{"formula": "Fe8Co7Ni", "sg": "I4/mmm, no. 139", "case": "v_Co⁰ (site 4 of 4), 32-atom host supercell", "xc": "r2SCAN", "electronic density of states near the Fermi level (within about 0.4 eV) [states/eV per atom]": 0.559, "spin polarization P close to the Fermi level [%]": -52.36, "total magnetic moment per cell [μB]": 73.64, "largest atomic spin magnetic moment [μB]": 3.160}
{"formula": "Mg5Ag2Zn", "sg": "Pbam, no. 55", "case": "Ga_Zn, 1 out of 4", "xc": "r²SCAN+D3(BJ)-ATM", "electronic density of states near the Fermi level (within about 0.4 eV) [states/eV per atom]": 0.273}
{"formula": "V3Ni4Si4", "sg": "Immm, no. 71", "xc": "PBEsol", "electronic density of states near the Fermi level (within about 0.4 eV) [states/eV per atom]": 0.855}
{"formula": "RuCoAl2", "sg": "Pmm2", "case": "neutral Ru-on-Co antisite (next to 8 Al, 4 Co and 2 Ru), 24-atom cell", "xc": "OFR2", "electronic density of states near the Fermi level (within about 0.4 eV) [states/eV per atom]": 0.606}
{"formula": "ZrCo5", "sg": "F-43m", "case": "neutral Co-on-Zr antisite, 24-atom cell", "xc": "r2SCAN", "electronic density of states near the Fermi level (within about 0.4 eV) [states/eV per atom]": 1.082, "spin polarization P close to the Fermi level [%]": -67.25, "total magnetic moment per cell [μB]": 33.77, "largest atomic spin magnetic moment [μB]": 1.958}
{"formula": "Ta2NbB6", "sg": "P-31m, no. 162", "case": "Pb_Ta, 1 out of 6", "xc": "r²SCAN+SOC", "electronic density of states near the Fermi level (within about 0.4 eV) [states/eV per atom]": 0.328}
{"formula": "Ca4Ag2ZnGa", "sg": "R-3m, no. 166", "case": "Au_Ag, 1 out of 8", "xc": "vdW-DF3-opt1", "electronic density of states near the Fermi level (within about 0.4 eV) [states/eV per atom]": 0.654}
{"formula": "HfAgZn14", "sg": "Amm2, no. 38", "case": "Ag_Zn⁰ (next to 11 Zn), 32-atom host supercell", "xc": "HSE06", "electronic density of states near the Fermi level (within about 0.4 eV) [states/eV per atom]": 0.241}
{"formula": "HfZrSi4", "sg": "P-1", "xc": "LDA", "electronic density of states near the Fermi level (within about 0.4 eV) [states/eV per atom]": 0.295}
{"formula": "HfCu2", "sg": "P6/mmm, no. 191", "xc": "LDA", "electronic density of states near the Fermi level (within about 0.4 eV) [states/eV per atom]": 0.532}
{"formula": "Mo2CrRuN4", "sg": "P-3m1, no. 164", "case": "C_N (next to 3 Mo and 3 Ru), 1 out of 16", "xc": "r2SCAN", "electronic density of states near the Fermi level (within about 0.4 eV) [states/eV per atom]": 0.530, "spin polarization P close to the Fermi level [%]": -13.51, "total magnetic moment per cell [μB]": 7.712, "largest atomic spin magnetic moment [μB]": 2.371}
{"formula": "PdIn6", "sg": "P4/mmm, no. 123", "case": "v_In⁰ (site 2 of 3), 28-atom host supercell", "xc": "AM05", "electronic density of states near the Fermi level (within about 0.4 eV) [states/eV per atom]": 0.466}
{"formula": "CuO", "sg": "P4_2/mmc, no. 131", "xc": "GAM", "remark": "doubtful: a missing or small moment may come from starting with too little spin, or none", "electronic density of states near the Fermi level (within about 0.4 eV) [states/eV per atom]": 0.598}
{"formula": "FeCo9", "sg": "P-6m2, no. 187", "case": "Ni_Co (site 5 of 5), with 11.1% nickel", "xc": "PBEsol+SOC", "electronic density of states near the Fermi level (within about 0.4 eV) [states/eV per atom]": 1.029, "total magnetic moment per cell [μB]": 15.7, "largest atomic spin magnetic moment [μB]": 2.385, "maximum on-site orbital magnetic moment (absolute value) [μB]": 0.079}
{"formula": "SrMg6Al2", "sg": "P4/mmm", "xc": "r2SCAN", "electronic density of states near the Fermi level (within about 0.4 eV) [states/eV per atom]": 0.372}
{"formula": "SrYIr4", "sg": "F-43m, no. 216", "xc": "HSE06", "electronic density of states near the Fermi level (within about 0.4 eV) [states/eV per atom]": 0.579}
{"formula": "L12 TiAl3", "sg": "Pm-3m, no. 221", "case": "Hg_Al, 1 out of 24", "xc": "HSE06", "electronic density of states near the Fermi level (within about 0.4 eV) [states/eV per atom]": 0.424}
{"formula": "bcc Na", "case": "Ti_Na, 1 out of 32", "xc": "LDA", "electronic density of states near the Fermi level (within about 0.4 eV) [states/eV per atom]": 0.586, "spin polarization P close to the Fermi level [%]": 18.75, "largest atomic spin magnetic moment [μB]": 1.906}
{"formula": "Ti3AgCu4", "sg": "Pmm2", "case": "neutral Ti vacancy (next to 2 Ag, 7 Cu and 3 Ti), 32-atom cell", "xc": "v2-sregTM", "electronic density of states near the Fermi level (within about 0.4 eV) [states/eV per atom]": 0.844}
{"formula": "Mg5Pt2", "sg": "C2/c, no. 15", "xc": "PBEsol", "electronic density of states near the Fermi level (within about 0.4 eV) [states/eV per atom]": 0.373, "GH [GPa]": 22.63, "VRH Young's modulus [GPa]": 60.80, "polycrystalline Poisson's ratio ν (Hill average)": 0.344, "longitudinal wave speed cL in a polycrystal [km s⁻¹]": 3.832, "polycrystalline transverse sound velocity [km s⁻¹]": 1.870}
{"formula": "Pd3AuBi2Sb6", "sg": "R-3, no. 148", "case": "Pb_Bi, 1 out of 8", "xc": "PBEsol", "electronic density of states near the Fermi level (within about 0.4 eV) [states/eV per atom]": 0.415}
{"formula": "Hf3GaN", "sg": "Cmcm, no. 63", "case": "H_i⁰, 30-atom host supercell", "xc": "HSE06", "electronic density of states near the Fermi level (within about 0.4 eV) [states/eV per atom]": 0.375}
{"formula": "Pd2In3", "sg": "P-3m1", "case": "Tl substituting for In (11-fold site), 1 in 27", "xc": "r²SCAN+SOC", "electronic density of states near the Fermi level (within about 0.4 eV) [states/eV per atom]": 0.258}
{"formula": "LiNi2Si", "sg": "Fm-3m", "case": "Sb substituting for Si, 1 in 8", "xc": "HSE06", "electronic density of states near the Fermi level (within about 0.4 eV) [states/eV per atom]": 0.397}